DFT results

a free-standing (001) film of 8 cation layers cut from tetragonal (P42/nmc) HfO2, indexed on a 3.6 × 3.6 × 5.2 Å cell, with 2 H2O taken up on each face per 25 Å² cell / HSE06 on r²SCAN+rVV10 geometries (remark: not checked against measurements) / E_rel of the parent crystal (reference: bulk monoclinic P21/c): 154.7 meV per cation